## monoclinic Ge2TeSe2S4 in C2/m
r2SCAN+rVV10 results
heat of formation: -0.2 eV/atom

## monoclinic YSc2Te4 in C2/m
OFR2 results
remark: doubtful: it includes the strain energy of another functional's geometry
heat of formation: -1.4 eV/atom